GGA-PBEsol run on BaPt2Sb2 in C2/m, neutral Sb vacancy (4-fold site), 40-atom cell, from the pure elements (remark: doubtful) finished: E_f = 1.6 eV